anatase TiO2 (I41/amd), N on O's site next to N on O's site, charge +1, spin 1/2, about Cs symmetry, nucleus: Ti with 4 O at 1.88 to 1.93 Å and 2 N at 1.93 to 2.09 Å, 2.09 Å from the atom with the most spin
functional: DD-PBE0 on HSE06 geometries
remark: hardly checked against measurements for such a metal; this charge is never the stable one; much of the isotropic part may be the PAW potential's error; the orbital term is left out, and may be large
⁴⁷Ti isotropic hyperfine coupling constant: 3.97 MHz

rock-salt MgO, Na_Mg–Ti_Mg center, charge -1, spin 1, about C2v symmetry, nucleus: Ti with 6 O at 2.13 to 2.20 Å, part of the defect and with the most spin
functional: PBEsol on HSE06 geometries
remark: transition-metal guests' couplings missed their lab check; much of the isotropic part may be the PAW potential's error; the orbital term is left out, and may be large
⁴⁷Ti isotropic hyperfine coupling constant: 29.9 MHz